- interstitial H near the interface of nitrided SiO2 on Si(110), 0.5 Å into the amorphous SiO2 from interface 1, bonded to 1 N at charge +1, bonded to 1 Si at charge -1: hybrid DFT (HSE06) (remark: one site in one model; the H stays a proton, with its electrons on the stack's own atoms) net spin moment (charge state 0) 1 μB, length of the H atom's shortest bond, to N (charge state 0) 1.013 Å, intrinsic atomic orbital (IAO) charge of the H atom (charge state 0) 0.31 e, largest Hirshfeld spin of one atom, on Si (charge state 0) 0.38 μB
- reaction Hf(MeCp)2(NH)* → Hf(MeCp)(NH)* + (MeCp)* on Hf/N-terminated HfN(100): r2SCAN+rVV10//rev-vdW-DF2 (remark: this method puts whole depositions too far uphill; an adsorbate's ring lies on the surface, and has nearly left its metal) reaction energy (each species adsorbed separately) -0.14 eV
- reaction Ir(CH2CHCHCH2)(Cp)* → Ir(CH2CHCCH2)(Cp)* + H* on Ir(211) precovered with 7.7 CO per nm², simulation cell of 1.82 nm² in the surface plane: harmonic transition-state theory on RPBE//rev-vdW-DF2 (remark: may be too fast, as any rise to the separated fragments isn't counted; the reactant is unbound in this method, so this means little) log10 of the forward rate constant in s⁻¹ (200 °C) 5.9, log10 of the forward rate constant in s⁻¹ (300 °C) 7.3, log10 of the forward rate constant in s⁻¹ (400 °C) 8.2
- third transition structure of aqueous F⁻ cleaving the Si-N bond of Si(NH₂)₂(OH)-NHSiH₃ (silicon nitride cluster model), 1 further explicit water, etchant at 1 mol/L, associative path; at this point: Si-N breaks and H transfer: B3LYP-D4/C-PCM Si-N distance (bond to the leaving group) 2.377 Å, magnitude of the imaginary frequency 140 cm-1
- amorphous ternary oxide containing indium and zinc in a mole ratio of 1 to 2, O atom (bonded to 2 In and 2 Zn at 1.91 to 2.46 Å), pristine structure from quench run 4: LAK on r2SCAN geometries (remark: such values missed their lab check; a learned potential made the glass) quadrupole coupling C_Q of ¹⁷O 3.53 MHz
- monoclinic HfO2(010) between W(110) electrodes with 5.6 more O per nm², O vacancy (1.8 Å into the monoclinic HfO2(010) from the electrode's outer plane; nearest its centre are W at 2.0 Å, Hf at 2.0 Å and Hf at 2.2 Å) in a stack: PBEsol on r2SCAN geometries (remark: atoms' shifts narrowly missed their lab check; one small model of the interface) initial-state O 1s binding-energy shift caused by the defect (one atom 3.4 Å from the defect's centre) -0.74 eV, initial-state O 1s binding-energy shift caused by the defect (one atom 3.6 Å from the defect's centre) -0.30 eV, initial-state W 4f binding-energy shift caused by the defect (one atom 3.7 Å from the defect's centre) -0.08 eV, initial-state O 1s binding-energy shift caused by the defect (one atom 3.7 Å from the defect's centre) 0.00 eV, initial-state Hf 4f binding-energy shift caused by the defect (one atom 3.8 Å from the defect's centre) -0.08 eV
- organosilicate glass (SiCOH) with CH3/Si = 1/3 (Si₃₀C₁₀O₅₅H₃₀ model), reaction Si-O + H2S → Si-SH + H-O of one molecule with one Si-O bond, at one 1.63 Å bond picked for a low product, with the attacked Si bonded to 3 O and 1 C, and the leaving O to 2 Si at an angle of 151° to the bond, with the molecule beside it, before it reacts: r2SCAN+rVV10 (remark: the glass is a bond-switching model) Bader charge of the attacked Si 3.14 e, Bader charge of the leaving O -1.65 e, Bader charge of the molecule's S 0.05 e, Bader charge of the transferred H 0.01 e
- amorphous 1:2:1 indium-gallium-zinc oxide, In atom (bonded to 4 O; to 5 O without the defect; 2.87 Å from the defect) at an O vacancy (charge 0; the missing O was bonded to 1 In, 1 Ga and 1 Zn; nearest metals Ga at 1.7 Å, Zn at 1.7 Å, In at 2.9 Å, Ga at 3.1 Å and Ga at 3.2 Å): DFT (r2SCAN) (remark: such values missed their lab check, which had only other elements; a learned potential made the glass; includes a lasting rearrangement of the glass; the sign means little, as η is near 1) quadrupole coupling C_Q of ¹¹⁵In 177 MHz, field-gradient asymmetry η 0.97
- cubic yttrium sesquioxide (Ia3̄, No. 206), Co at the Y position, charge +2, spin 3, on the Y site with 6 O at a mean 2.28 Å, about C1 symmetry, nucleus: Y with 6 O at 2.20 to 2.45 Å, 3.81 Å from the atom with the most spin: r2SCAN on HSE06 geometries (remark: hardly checked against measurements for such a metal; a lower, rearranged state exists; the isotropic part lacks core polarization) isotropic ⁸⁹Y hyperfine coupling a 1.06 MHz, axial ⁸⁹Y hyperfine coupling b (A∥ = a + 2b) -0.22 MHz
- monoclinic zirconium(IV) oxide (P2₁/c, No. 14), pair made of Cl at the O position and Ge at the Zr position, charge 0, spin 1/2, on the O site with 3 Zr at a mean 2.09 Å, about C1 symmetry, nucleus: Cl with 1 Ge at 2.43 Å, 2 Zr at 2.44 to 2.53 Å and 2 O at 2.71 to 2.72 Å, part of the defect, 2.43 Å from the atom with the most spin: r2SCAN on HSE06 geometries (remark: this charge is never the stable one; the isotropic part lacks core polarization; in a test radical the isotropic part was over 25% off the all-electron value) isotropic ³⁵Cl hyperfine coupling a 95.2 MHz, axial ³⁵Cl hyperfine coupling b (A∥ = a + 2b) 13.0 MHz
- AlN(101̄0) fully covered with Al–OH and N–H groups (one adsorbate per top-layer Al or N), band of the O-H stretch of weakly hydrogen-bonded OH bonded to Al (3 modes per cell) at the reacting site before the step O-H* + SiMe3(NMe2) → O-SiMe3* + HNMe2, lateral cell size 0.9 nm²: DFT (PBEsol) mean length of the stretching bonds 0.977 Å
- amorphous In-Ga-Zn oxide (In:Ga:Zn = 2:1:1), O atom (bonded to 2 In and 1 Ga; 2.65 Å from the defect) at interstitial H (charge +1; as a hydroxyl; nearest metals Zn at 2.6 Å, In at 2.7 Å, In at 3.0 Å, In at 3.0 Å and In at 3.0 Å): HSE06 on r2SCAN geometries (remark: such values missed their lab check; a learned potential made the glass; includes a lasting rearrangement of the glass) quadrupole coupling C_Q of ¹⁷O 4.02 MHz
- wolfram (W) (Pm3̄n, No. 223), vacancy-mediated migration of Bi, on the W sublattice, in a pair with one W vacancy: PBEsol on r2SCAN geometries (remark: not checked against measurements) migration barrier (along [010]) 3.89 eV, upper bound on the migration barrier (in all three dimensions) 3.94 eV, top of the highest hop in which the guest moves (above the lowest guest-vacancy pair) 2.78 eV, solute-vacancy binding energy (positive if they attract) 1.82 eV
- OH-terminated α-cristobalite SiO₂(101), 4.9 single SiOH/nm², reaction O-GaCl2* + H → O-GaCl* + HCl (ligand's removal by a hydrogen atom; following O-H* + GaCl3 → O-GaCl2* + HCl; the grafted Ga is bonded to one O and one OH of the surface), 1.63 nm² slab cell: transition-state theory on RPBE//r2SCAN+rVV10 (remark: not checked against measurements) log10 of the rate of crossing the barrier in s⁻¹ (from the gas at 1 Torr, per free site, 100 °C) 2.3, log10 of the rate of crossing the barrier in s⁻¹ (from the gas at 1 Torr, per free site, 200 °C) 3.0, log10 of the rate of crossing the barrier in s⁻¹ (from the gas at 1 Torr, per free site, 300 °C) 3.5, log10 of the rate of crossing the barrier in s⁻¹ (from the gas at 1 Torr, per free site, 400 °C) 3.8
- glassy LaAlO₃, reaction Al-O + H2 → Al-H + H-O of one molecule with one Al-O bond, at one 1.78 Å bond between the attacked Al (bonded to 4 O) and the leaving O (bonded to 3 Al and 1 La, at 91°, 92° and 175° to the bond), selected for its low transition state: rev-vdW-DF2 on r2SCAN+rVV10 geometries (remark: barely checked against measurements; a learned potential made the glass; probably about 0.2 eV too low, to judge by coupled cluster on molecules; the search is unsure in glasses with a metal; the attacked bond doesn't fully break) transition-state energy (relative to the free gas and the empty glass) 0.99 eV, activation barrier (from the molecule's lowest state beside the bond) 0.95 eV
- Al(Me-amd)Cl adsorbed on Al/Cu-terminated η2-CuAl(001) (axes b < c < a), Me-amd: N,N'-dimethylacetamidinate: RPBE//rev-vdW-DF2 (remark: the same calculation in rev-vdW-DF2 missed its lab check) formation energy (against Al(s), CH4(g), NH3(g), HCl(g) and H2(g)) 2.60 eV
- iridium monosilicide (IrSi) (Pnma, No. 62), F interstitial defect, stablest site, F sits on Si site and the ousted Si moves off-lattice, F surrounded by 1 Si and 1 Ir atoms, host Si shifted off lattice sites: DFT (r2SCAN) Bader charge of F -0.88 e, Bader volume of F 9.1 Å³
- crystalline GaAlAs₂ (P-4m2) with 3.4×10²⁰ cm⁻³ of C impurities at 1.56% As-site occupancy, ordered alloy, neutral dopants in a periodic supercell, undoped r2SCAN lattice parameters, without SOC: DFT (r2SCAN) (remark: not checked against measurements) Fermi level below the valence band edge 0.116 eV, Fermi level below the conduction band edge 1.544 eV
- elemental silicon (Si), pair made of a substitutional Au dopant and a substitutional S dopant, charge +1, spin 1, about C3v symmetry, nucleus: Si with 4 Si at 2.35 to 2.36 Å, 5.9 Å from the atom with the most spin, mean of 3 alike: PBEsol on HSE06 geometries (remark: the ground state is unsure; the isotropic part lacks core polarization) isotropic ²⁹Si hyperfine coupling a -5.16 MHz, axial ²⁹Si hyperfine coupling b (A∥ = a + 2b) -1.44 MHz
- gaseous GeH2Br2, name: dibromogermane: binary-encounter-Bethe (BEB) theory on G0W0 levels//ωB97X-D3(BJ) (remark: not checked against measurements) total electron-impact ionization cross section at 100 eV 11.7 Å², total electron-impact ionization cross section at 200 eV 8.62 Å², total electron-impact ionization cross section at 500 eV 4.77 Å², total electron-impact ionization cross section at 1000 eV 2.82 Å²
- gallium monoarsenide (GaAs), pair made of C at the As position and Se at the As position, charge 0, atom: Ga with 1 C at 2.02 Å, 2 As at 2.49 Å and 1 Se at 2.69 Å, 2.0 Å from the defect: HSE06 ΔSCF on r2SCAN geometries (remark: such values missed their lab check, which had only other elements; one k-point can split like atoms by about 0.3 eV) core-level Ga 2p binding-energy shift (relative to the perfect crystal) 0.26 eV
- a 4-atom Ti cluster on monolayer MoSe2, lowest form found, unreacted with the surface: r2SCAN+rVV10 (remark: this method missed its lab check; rests on an intact structure that is metastable against reacting with the surface) binding energy per atom against isolated adatoms (positive if bound) 1.02 eV, energy to detach one atom as an isolated adatom 1.05 eV, energy per atom relative to the bulk metal 1.88 eV, binding energy per atom against free atoms (positive if bound) 2.99 eV, energy to split into adsorbed clusters of 2 and 2 atoms 2.50 eV
- amorphous ternary oxide containing indium and gallium in a mole ratio of 2 to 1, In atom (with a share of the trapped electrons; neighbours O at 2.12, 2.23, 2.28 and 2.43 Å; nearest metal Ga at 2.96 Å; 1.72 Å from the defect) at an O vacancy (charge 0; the missing O was bonded to 2 In and 1 Ga; nearest metals In at 1.7 Å, Ga at 1.9 Å, In at 2.4 Å, In at 3.4 Å and In at 3.4 Å): LAK ΔSCF on r2SCAN geometries (remark: not checked against measurements; a learned potential made the glass; it may ionize in a larger cell) core-level In 3d binding-energy shift (relative to its element's mean in the defect-free film) -0.63 eV
- α-AlF₃(011̄2), six-coordinated site, reaction Al(PMe3)* + PMe3(g) → Al(PMe3)2* at a top Al atom (originally bonded to 6 F), lateral cell area of 1.92 nm²: rev-vdW-DF2//r2SCAN+rVV10 (remark: not checked against measurements; a state may be metastable) reaction energy of the ligand's uptake 0.64 eV